Calculated properties

| crystal | space group | functional | result |
|---|---|---|---|
| CsKCdO2 | C2/m | PBEsol | Voigt–Reuss–Hill shear modulus 15.73 GPa; modulus of elasticity (Hill average) 39.32 GPa; Voigt-Reuss-Hill Poisson ratio ν_VRH 0.250; vL (polycrystal) 3.103 km s⁻¹; shear sound speed (polycrystalline) 1.792 km s⁻¹ |
| BaCd3Sn2O8 | Pm, monoclinic | PBEsol | Voigt–Reuss–Hill shear modulus 30.93 GPa; modulus of elasticity (Hill average) 86.03 GPa; ω_max(Γ) of the simulation cell 576.5 cm^-1; enthalpy of mixing ΔH_mix from the Pbam end members Ba2SnO4 and Cd2SnO4 26.08 meV atom⁻¹; Voigt-Reuss-Hill Poisson ratio ν_VRH 0.391; vL (polycrystal) 4.849 km s⁻¹ |
| RbKAg2Se2 | P4mm, tetragonal | PBEsol+D3(BJ)-ATM | Voigt–Reuss–Hill shear modulus 14.81 GPa; modulus of elasticity (Hill average) 39.15 GPa; C11 65.80 GPa; C12 15.46 GPa; C13 27.59 GPa |
| KLiBe2P2 | P-3m1, trigonal | PBEsol | Voigt–Reuss–Hill shear modulus 39.48 GPa; modulus of elasticity (Hill average) 93.78 GPa; C11 173.8 GPa; C12 35.13 GPa; C13 20.55 GPa |
| Cu2Ni4Sn3Sb3 | R32 | PET-OMat-S (machine-learned potential) | Voigt–Reuss–Hill shear modulus 37.99 GPa; modulus of elasticity (Hill average) 101.6 GPa; ω_max(Γ) of the simulation cell 255.6 cm^-1; enthalpy of mixing ΔH_mix from the P-6m2 end members Ni2SnSb and Cu2SnSb -5.510 meV atom⁻¹; Voigt-Reuss-Hill Poisson ratio ν_VRH 0.337; vL (polycrystal) 4.297 km s⁻¹ |
| CaTiPt2Sn | I-4m2 | PET-MAD-S 1.6 (machine-learned potential) | Voigt–Reuss–Hill shear modulus 32.03 GPa; modulus of elasticity (Hill average) 87.75 GPa; C11 136.2 GPa; C12 85.78 GPa; C13 100.2 GPa; C33 190.7 GPa |
| CaLa2AgAl3Ge2 | Amm2 | PET-OMat-S (machine-learned potential) | Voigt–Reuss–Hill shear modulus 37.43 GPa; modulus of elasticity (Hill average) 93.80 GPa; Voigt-Reuss-Hill Poisson ratio ν_VRH 0.253; vL (polycrystal) 4.634 km s⁻¹; shear sound speed (polycrystalline) 2.664 km s⁻¹; θD from elastic constants 310.6 K |
| Cd2Al2SiGeN6 | P1, triclinic | SevenNet-l3i5 (machine-learned potential) | Voigt–Reuss–Hill shear modulus 83.08 GPa; modulus of elasticity (Hill average) 214.0 GPa; ω_max(Γ) of the simulation cell 829.9 cm^-1; enthalpy of mixing ΔH_mix from the P21 end members CdAlSiN3 and CdAlGeN3 2.490 meV atom⁻¹; Voigt-Reuss-Hill Poisson ratio ν_VRH 0.288; vL (polycrystal) 7.237 km s⁻¹ |
| Ta2NbCN2 | Pm, monoclinic | PET-OMat-S (machine-learned potential) | Voigt–Reuss–Hill shear modulus 161.2 GPa; modulus of elasticity (Hill average) 406.6 GPa; Voigt-Reuss-Hill Poisson ratio ν_VRH 0.261; vL (polycrystal) 6.564 km s⁻¹; shear sound speed (polycrystalline) 3.733 km s⁻¹; θD from elastic constants 542.1 K |
| SrCa2O3 | P-3m1 | MACE-MPA-0+D3(BJ) (machine-learned potential) | Voigt–Reuss–Hill shear modulus 72.70 GPa; modulus of elasticity (Hill average) 177.6 GPa; C11 202.9 GPa; C12 60.18 GPa; C13 58.22 GPa; C33 197.5 GPa |
| B2CSe | I-42d, tetragonal | PET-OMAD-S (machine-learned potential) | Voigt–Reuss–Hill shear modulus 182.8 GPa; modulus of elasticity (Hill average) 419.5 GPa; C11 410.7 GPa; C12 72.30 GPa; C13 102.1 GPa; C33 411.4 GPa |
| Zr3Se2S | R32, rhombohedral | GFN1-xTB (tight binding) | Voigt–Reuss–Hill shear modulus 31.44 GPa; modulus of elasticity (Hill average) 79.45 GPa; ω_max(Γ) of the simulation cell 198.1 cm^-1; enthalpy of mixing ΔH_mix from the P-6m2 end members ZrS and ZrSe -12.34 meV atom⁻¹; Voigt-Reuss-Hill Poisson ratio ν_VRH 0.263; vL (polycrystal) 4.035 km s⁻¹ |